Computed values

L21 MnCu2Sb | DFT (PBEsol) | total magnetic moment per atom 0.95 Bohr magnetons per atom
LaZnInGa2 (space group Imm2) | PET-OMAD-S (machine-learned potential) | E_form -0.42 eV/atom
AlB2-type CaSi2 (space group #191) | DFT (r2SCAN) | unit cell dimension a 4.038 Å | unit-cell edge length c 4.315 Å | density ρ 2.623 g/cm³ | avg. NN distance rNN 2.613 Å | shortest Si–neighbor distance in the first coordination shell 2.331 Å | maximum first-shell bond length around silicon 2.331 Å [expt.: CaSi2 (R-3m): density = 2.5 g/cm³ (298 K)]
ordered Ga0.5Al0.5P0.5As0.5 (space group #160), using the InAlPAs cell parameters | DFT (PBEsol) | theoretical band gap 0.54 eV
VRh intermetallic (space group #65) | DFT (r2SCAN) | maximum first-shell bond length around vanadium 2.788 Å
Pt6Ge2Si (space group #189) | MACE-MPA-0 (machine-learned potential) | E_form -0.45 eV/atom
ScLiGa2 intermetallic (space group #166), using the ScCuGa2 cell parameters | DFT (r2SCAN) | theoretical band gap 0.00 eV
Cu2MoBr6 (space group R-3), -2.4% biaxial strain in the (0001) plane | HSE06+D3(BJ) (remark: doubtful) | theoretical band gap 0.33 eV